Formula; Symmetry; Theory; min. optical phonon freq. at Γ (imag. as negative) [cm⁻¹]
S; #152; MS2; 74.31